Q: What does Boltzmann equation in r²SCAN give for Li₂SrTiO₄ (lithium strontium titanium oxide) (I-42m, tetragonal)?
A: The fraction of the phonon thermal conductivity carried by interband tunneling at room temperature (r2SCAN BTE) is 7 %, the mean phonon thermal conductivity at room temperature calculated with the r2SCAN functional is 4.9 W/m·K, the ratio of largest to smallest principal lattice thermal conductivity at room temperature from the phonon Boltzmann equation at the r²SCAN level is 1.05, the worst-direction phonon thermal conductivity kph at room temperature (Boltzmann transport, r2SCAN) is 4.76 W/m·K and the mean relative phonon linewidth at room temperature (BTE, r2SCAN) is 2.4 %.

Q: What does Boltzmann equation in r²SCAN give for Na₄MgCr₃O₁₂ (sodium magnesium chromium oxide) (Ia-3, cubic)?
A: The fraction of the phonon thermal conductivity carried by interband tunneling at room temperature (r2SCAN BTE) is 60 %, the mean phonon thermal conductivity at room temperature calculated with the r2SCAN functional is 1.12 W/m·K, the ratio of largest to smallest principal lattice thermal conductivity at room temperature from the phonon Boltzmann equation at the r²SCAN level is 1.00, the worst-direction phonon thermal conductivity kph at room temperature (Boltzmann transport, r2SCAN) is 1.12 W/m·K and the mean relative phonon linewidth at room temperature (BTE, r2SCAN) is 5.3 %.

Task: estimate the Boltzmann equation in r²SCAN result for CdSnF₆ (cadmium tin fluoride) (R-3, rhombohedral).
Answer: fraction of the phonon thermal conductivity carried by interband tunneling at room temperature (r2SCAN BTE) 13 %, mean phonon thermal conductivity at room temperature calculated with the r2SCAN functional 2.44 W/m·K, ratio of largest to smallest principal lattice thermal conductivity at room temperature from the phonon Boltzmann equation at the r²SCAN level 1.37, worst-direction phonon thermal conductivity kph at room temperature (Boltzmann transport, r2SCAN) 2.17 W/m·K and mean relative phonon linewidth at room temperature (BTE, r2SCAN) 5.1 %

Task: estimate the r2SCAN result for layered LiO₂Rh.
Answer: fraction of the phonon thermal conductivity carried by interband tunneling at room temperature (r2SCAN BTE) 5 %, ratio of largest to smallest principal lattice thermal conductivity at room temperature from the phonon Boltzmann equation at the r²SCAN level 2.93, worst-direction phonon thermal conductivity kph at room temperature (Boltzmann transport, r2SCAN) 2.77 W/m·K, mean relative phonon linewidth at room temperature (BTE, r2SCAN) 6.1 %, largest eigenvalue of κ_lat (r2SCAN, phonon BTE, T = 300 K) 8.13 W/m·K and mean free path above which phonons carry half of the heat at room temperature (Boltzmann transport, r²SCAN) 7.8 nm

Q: What does Boltzmann equation in r²SCAN give for CuTh2(PO4)3 (C2/c)?
A: The fraction of the phonon thermal conductivity carried by interband tunneling at room temperature (r2SCAN BTE) is 34 %, the orientation-averaged phonon thermal conductivity at room temperature from r²SCAN Boltzmann transport calculations is 1.36 W/m·K, the κL,max/κL,min (r2SCAN, 300 K) is 1.2, the lowest directional κL at room temperature (r2SCAN) is 1.20 W/m·K and the mean phonon Γ/ω (r2SCAN, 300 K) is 3.7 %.

Q: What does Boltzmann equation in r²SCAN give for B₈Ba₃S₁₆Sr (P222, orthorhombic)?
A: The fraction of the phonon thermal conductivity carried by interband tunneling at room temperature (r2SCAN BTE) is 3 %, the orientation-averaged phonon thermal conductivity at room temperature from r²SCAN Boltzmann transport calculations is 6.59 W/m·K and the mean phonon Γ/ω (r2SCAN, 300 K) is 1.5 %.

Q: What does Boltzmann equation in r²SCAN give for Li₂CaHfF₈ (lithium calcium hafnium fluoride) (I-4, tetragonal)?
A: The fraction of the phonon thermal conductivity carried by interband tunneling at room temperature (r2SCAN BTE) is 12 %, the mean phonon thermal conductivity at room temperature calculated with the r2SCAN functional is 3.9 W/m·K, the ratio of largest to smallest principal lattice thermal conductivity at room temperature from the phonon Boltzmann equation at the r²SCAN level is 1.09, the worst-direction phonon thermal conductivity kph at room temperature (Boltzmann transport, r2SCAN) is 3.82 W/m·K and the mean relative phonon linewidth at room temperature (BTE, r2SCAN) is 2.7 %.

Q: What does Boltzmann equation in r²SCAN give for BeGaAlSe₄ (beryllium gallium aluminum selenide) (I-4, tetragonal)?
A: The fraction of the phonon thermal conductivity carried by interband tunneling at room temperature (r2SCAN BTE) is 0.0 %, the orientation-averaged phonon thermal conductivity at room temperature from r²SCAN Boltzmann transport calculations is 12.99 W/m·K, the κL,max/κL,min (r2SCAN, 300 K) is 1.2, the lowest directional κL at room temperature (r2SCAN) is 12.08 W/m·K and the mean phonon Γ/ω (r2SCAN, 300 K) is 0.6 %.

Q: What does r2SCAN give for half-Heusler RuSbV?
A: The fraction of the phonon thermal conductivity carried by interband tunneling at room temperature (r2SCAN BTE) is 0.0 %, the ratio of largest to smallest principal lattice thermal conductivity at room temperature from the phonon Boltzmann equation at the r²SCAN level is 1.00, the worst-direction phonon thermal conductivity kph at room temperature (Boltzmann transport, r2SCAN) is 16.76 W/m·K, the mean relative phonon linewidth at room temperature (BTE, r2SCAN) is 0.6 %, the largest eigenvalue of κ_lat (r2SCAN, phonon BTE, T = 300 K) is 16.76 W/m·K and the mean free path above which phonons carry half of the heat at room temperature (Boltzmann transport, r²SCAN) is 65.3 nm.

Q: What does Boltzmann equation in r²SCAN give for Y2MoO3(SeO3)3 (P-1)?
A: The fraction of the phonon thermal conductivity carried by interband tunneling at room temperature (r2SCAN BTE) is 9 %, the orientation-averaged phonon thermal conductivity at room temperature from r²SCAN Boltzmann transport calculations is 3.81 W/m·K, the κL,max/κL,min (r2SCAN, 300 K) is 1.9, the lowest directional κL at room temperature (r2SCAN) is 2.67 W/m·K and the mean phonon Γ/ω (r2SCAN, 300 K) is 1.5 %.

Task: estimate the Boltzmann equation in r²SCAN result for neodymium pyrosilicate (P2₁/c, monoclinic).
Answer: fraction of the phonon thermal conductivity carried by interband tunneling at room temperature (r2SCAN BTE) 14 % and mean phonon Γ/ω (r2SCAN, 300 K) 1.8 %

Q: What does Boltzmann equation in r²SCAN give for Sr₂Zn₂As₃ (strontium zinc arsenide) (C2/m, monoclinic)?
A: The fraction of the phonon thermal conductivity carried by interband tunneling at room temperature (r2SCAN BTE) is 10 %, the orientation-averaged phonon thermal conductivity at room temperature from r²SCAN Boltzmann transport calculations is 2.18 W/m·K, the ratio of largest to smallest principal lattice thermal conductivity at room temperature from the phonon Boltzmann equation at the r²SCAN level is 1.65, the worst-direction phonon thermal conductivity kph at room temperature (Boltzmann transport, r2SCAN) is 1.73 W/m·K, the mean relative phonon linewidth at room temperature (BTE, r2SCAN) is 2.2 % and the phonon thermal conductivity for 50 nm grains at room temperature calculated with r2SCAN is 1.4 W/m·K.

Q: What does r2SCAN give for cobalt sulfoantimonide (P2₁3, cubic)?
A: The fraction of the phonon thermal conductivity carried by interband tunneling at room temperature (r2SCAN BTE) is 1 %, the ratio of largest to smallest principal lattice thermal conductivity at room temperature from the phonon Boltzmann equation at the r²SCAN level is 1.00, the worst-direction phonon thermal conductivity kph at room temperature (Boltzmann transport, r2SCAN) is 14.68 W/m·K, the mean relative phonon linewidth at room temperature (BTE, r2SCAN) is 0.4 %, the largest eigenvalue of κ_lat (r2SCAN, phonon BTE, T = 300 K) is 14.68 W/m·K and the mean free path above which phonons carry half of the heat at room temperature (Boltzmann transport, r²SCAN) is 80.8 nm.

Q: What does Boltzmann equation in r²SCAN give for LiLuMgN₂ (lithium lutetium magnesium nitride) (P3m1, trigonal)?
A: The fraction of the phonon thermal conductivity carried by interband tunneling at room temperature (r2SCAN BTE) is 5 %, the mean phonon thermal conductivity at room temperature calculated with the r2SCAN functional is 8.5 W/m·K, the ratio of largest to smallest principal lattice thermal conductivity at room temperature from the phonon Boltzmann equation at the r²SCAN level is 3.76, the worst-direction phonon thermal conductivity kph at room temperature (Boltzmann transport, r2SCAN) is 3.00 W/m·K and the mean relative phonon linewidth at room temperature (BTE, r2SCAN) is 1.5 %.

Q: What does Boltzmann equation in r²SCAN give for KGaSi (potassium gallium silicide) (P6₃/mmc, hexagonal)?
A: The fraction of the phonon thermal conductivity carried by interband tunneling at room temperature (r2SCAN BTE) is 1 %, the orientation-averaged phonon thermal conductivity at room temperature from r²SCAN Boltzmann transport calculations is 8.93 W/m·K, the ratio of largest to smallest principal lattice thermal conductivity at room temperature from the phonon Boltzmann equation at the r²SCAN level is 4.92, the worst-direction phonon thermal conductivity kph at room temperature (Boltzmann transport, r2SCAN) is 2.47 W/m·K, the mean relative phonon linewidth at room temperature (BTE, r2SCAN) is 0.7 % and the phonon thermal conductivity for 50 nm grains at room temperature calculated with r2SCAN is 5.5 W/m·K.

Task: estimate the r2SCAN result for Ba₄Ti₃O₁₀ (barium titanium oxide) (Fmm2, orthorhombic).
Answer: fraction of the phonon thermal conductivity carried by interband tunneling at room temperature (r2SCAN BTE) 16 %, ratio of largest to smallest principal lattice thermal conductivity at room temperature from the phonon Boltzmann equation at the r²SCAN level 1.77, worst-direction phonon thermal conductivity kph at room temperature (Boltzmann transport, r2SCAN) 2.40 W/m·K, mean relative phonon linewidth at room temperature (BTE, r2SCAN) 4.1 %, largest eigenvalue of κ_lat (r2SCAN, phonon BTE, T = 300 K) 4.24 W/m·K and mean free path above which phonons carry half of the heat at room temperature (Boltzmann transport, r²SCAN) 26.3 nm

Task: estimate the r2SCAN result for Li2Ba2CeO5 (C2/m).
Answer: fraction of the phonon thermal conductivity carried by interband tunneling at room temperature (r2SCAN BTE) 8 %, ratio of largest to smallest principal lattice thermal conductivity at room temperature from the phonon Boltzmann equation at the r²SCAN level 1.96, worst-direction phonon thermal conductivity kph at room temperature (Boltzmann transport, r2SCAN) 2.57 W/m·K, mean relative phonon linewidth at room temperature (BTE, r2SCAN) 3.3 %, largest eigenvalue of κ_lat (r2SCAN, phonon BTE, T = 300 K) 5.02 W/m·K and mean free path above which phonons carry half of the heat at room temperature (Boltzmann transport, r²SCAN) 16.0 nm

Task: estimate the Boltzmann equation in r²SCAN result for SmThN2Br (P2/m).
Answer: fraction of the phonon thermal conductivity carried by interband tunneling at room temperature (r2SCAN BTE) 2 %, orientation-averaged phonon thermal conductivity at room temperature from r²SCAN Boltzmann transport calculations 5.94 W/m·K, κL,max/κL,min (r2SCAN, 300 K) 4.0, lowest directional κL at room temperature (r2SCAN) 2.26 W/m·K and mean phonon Γ/ω (r2SCAN, 300 K) 1.0 %

Q: What does r2SCAN give for 3R-CuO₂Rh?
A: The fraction of the phonon thermal conductivity carried by interband tunneling at room temperature (r2SCAN BTE) is 0.0 %, the mean relative phonon linewidth at room temperature (BTE, r2SCAN) is 0.5 %, the isotropic average of the lattice thermal conductivity tensor at room temperature without isotopic disorder (phonon Boltzmann equation, r2SCAN meta-GGA) is 83.57 W/m·K and the four-phonon contribution to the total scattering rate of heat-carrying phonons at room temperature (BTE, r2SCAN) is 19 %.

Q: What does r2SCAN give for spinel S₄Sc₂Zn?
A: The fraction of the phonon thermal conductivity carried by interband tunneling at room temperature (r2SCAN BTE) is 4 %, the ratio of largest to smallest principal lattice thermal conductivity at room temperature from the phonon Boltzmann equation at the r²SCAN level is 1.00, the worst-direction phonon thermal conductivity kph at room temperature (Boltzmann transport, r2SCAN) is 9.04 W/m·K, the mean relative phonon linewidth at room temperature (BTE, r2SCAN) is 1.5 %, the largest eigenvalue of κ_lat (r2SCAN, phonon BTE, T = 300 K) is 9.04 W/m·K and the mean free path above which phonons carry half of the heat at room temperature (Boltzmann transport, r²SCAN) is 130.4 nm.

Task: estimate the Boltzmann equation in r²SCAN result for orthorhombic antiperovskite AsCa₃N.
Answer: fraction of the phonon thermal conductivity carried by interband tunneling at room temperature (r2SCAN BTE) 17 %, mean phonon thermal conductivity at room temperature calculated with the r2SCAN functional 2.36 W/m·K, ratio of largest to smallest principal lattice thermal conductivity at room temperature from the phonon Boltzmann equation at the r²SCAN level 1.08, worst-direction phonon thermal conductivity kph at room temperature (Boltzmann transport, r2SCAN) 2.27 W/m·K and mean relative phonon linewidth at room temperature (BTE, r2SCAN) 2.8 %

Q: What does Boltzmann equation in r²SCAN give for Ho₂O₈PV (I-4m2, tetragonal)?
A: The fraction of the phonon thermal conductivity carried by interband tunneling at room temperature (r2SCAN BTE) is 3 %, the mean phonon thermal conductivity at room temperature calculated with the r2SCAN functional is 8 W/m·K, the ratio of largest to smallest principal lattice thermal conductivity at room temperature from the phonon Boltzmann equation at the r²SCAN level is 1.28, the worst-direction phonon thermal conductivity kph at room temperature (Boltzmann transport, r2SCAN) is 7.32 W/m·K and the mean phonon Γ/ω (r2SCAN, 300 K) is 1.6 %.

Task: estimate the r2SCAN result for thorium titanate (C2/c, monoclinic).
Answer: fraction of the phonon thermal conductivity carried by interband tunneling at room temperature (r2SCAN BTE) 14 %, ratio of largest to smallest principal lattice thermal conductivity at room temperature from the phonon Boltzmann equation at the r²SCAN level 1.76, worst-direction phonon thermal conductivity kph at room temperature (Boltzmann transport, r2SCAN) 3.16 W/m·K, mean relative phonon linewidth at room temperature (BTE, r2SCAN) 3.0 %, largest eigenvalue of κ_lat (r2SCAN, phonon BTE, T = 300 K) 5.56 W/m·K and mean free path above which phonons carry half of the heat at room temperature (Boltzmann transport, r²SCAN) 37.6 nm

Task: estimate the r2SCAN result for C₃CoN₃Sr₃ (P6₃/m, hexagonal).
Answer: fraction of the phonon thermal conductivity carried by interband tunneling at room temperature (r2SCAN BTE) 12 %, κL,max/κL,min (r2SCAN, 300 K) 1.9, lowest directional κL at room temperature (r2SCAN) 1.73 W/m·K, largest eigenvalue of κ_lat (r2SCAN, phonon BTE, T = 300 K) 3.29 W/m·K, isotropic average of the lattice thermal conductivity tensor at room temperature without isotopic disorder (phonon Boltzmann equation, r2SCAN meta-GGA) 2.26 W/m·K and four-phonon contribution to the total scattering rate of heat-carrying phonons at room temperature (BTE, r2SCAN) 29 %

Task: estimate the Boltzmann equation in r²SCAN result for NO₂PrZr (P2₁/c, monoclinic).
Answer: fraction of the phonon thermal conductivity carried by interband tunneling at room temperature (r2SCAN BTE) 11 %, orientation-averaged phonon thermal conductivity at room temperature from r²SCAN Boltzmann transport calculations 5.41 W/m·K, κL,max/κL,min (r2SCAN, 300 K) 1.2, lowest directional κL at room temperature (r2SCAN) 5.00 W/m·K and mean phonon Γ/ω (r2SCAN, 300 K) 2.6 %

Task: estimate the r2SCAN result for lanthanum lutetium oxide (Pnma, orthorhombic).
Answer: fraction of the phonon thermal conductivity carried by interband tunneling at room temperature (r2SCAN BTE) 16 %, κL,max/κL,min (r2SCAN, 300 K) 1.1, lowest directional κL at room temperature (r2SCAN) 2.75 W/m·K, mean phonon Γ/ω (r2SCAN, 300 K) 4.1 %, largest eigenvalue of κ_lat (r2SCAN, phonon BTE, T = 300 K) 2.89 W/m·K and mean free path above which phonons carry half of the heat at room temperature (Boltzmann transport, r²SCAN) 40.5 nm

Task: estimate the r2SCAN result for Sr2CdWO6 (P21/c) (temperature: 300).
Answer: fraction of the phonon thermal conductivity carried by interband tunneling at room temperature (r2SCAN BTE) 18 % and four-phonon contribution to the total scattering rate of heat-carrying phonons at room temperature (BTE, r2SCAN) 10 %

Task: estimate the Boltzmann equation in r²SCAN result for barium aluminum sulfide (Cccm, orthorhombic).
Answer: fraction of the phonon thermal conductivity carried by interband tunneling at room temperature (r2SCAN BTE) 2 %, orientation-averaged phonon thermal conductivity at room temperature from r²SCAN Boltzmann transport calculations 4.91 W/m·K, κL,max/κL,min (r2SCAN, 300 K) 4.1, lowest directional κL at room temperature (r2SCAN) 2.39 W/m·K and mean phonon Γ/ω (r2SCAN, 300 K) 1.5 %

Task: estimate the Boltzmann equation in r²SCAN result for Ba2YTaO6 (I4/m).
Answer: fraction of the phonon thermal conductivity carried by interband tunneling at room temperature (r2SCAN BTE) 21 %, mean phonon thermal conductivity at room temperature calculated with the r2SCAN functional 2.1 W/m·K, ratio of largest to smallest principal lattice thermal conductivity at room temperature from the phonon Boltzmann equation at the r²SCAN level 1.07, worst-direction phonon thermal conductivity kph at room temperature (Boltzmann transport, r2SCAN) 2.05 W/m·K and mean relative phonon linewidth at room temperature (BTE, r2SCAN) 4.3 %

Task: estimate the Boltzmann equation in r²SCAN result for KScO2 (R-3m).
Answer: fraction of the phonon thermal conductivity carried by interband tunneling at room temperature (r2SCAN BTE) 2 %, mean phonon thermal conductivity at room temperature calculated with the r2SCAN functional 9.95 W/m·K, ratio of largest to smallest principal lattice thermal conductivity at room temperature from the phonon Boltzmann equation at the r²SCAN level 1.58, worst-direction phonon thermal conductivity kph at room temperature (Boltzmann transport, r2SCAN) 7.18 W/m·K and mean relative phonon linewidth at room temperature (BTE, r2SCAN) 1.9 %

Q: What does r2SCAN give for α-LaS2 (P21/c)?
A: The fraction of the phonon thermal conductivity carried by interband tunneling at room temperature (r2SCAN BTE) is 5 %, the ratio of largest to smallest principal lattice thermal conductivity at room temperature from the phonon Boltzmann equation at the r²SCAN level is 1.22 and the four-phonon contribution to the total scattering rate of heat-carrying phonons at room temperature (BTE, r2SCAN) is 5 %.

Q: What does Boltzmann equation in r²SCAN give for monoclinic O₄SiSm₂Te?
A: The fraction of the phonon thermal conductivity carried by interband tunneling at room temperature (r2SCAN BTE) is 13 %, the orientation-averaged phonon thermal conductivity at room temperature from r²SCAN Boltzmann transport calculations is 1.97 W/m·K, the κL,max/κL,min (r2SCAN, 300 K) is 1.6, the lowest directional κL at room temperature (r2SCAN) is 1.48 W/m·K and the mean phonon Γ/ω (r2SCAN, 300 K) is 2.4 %.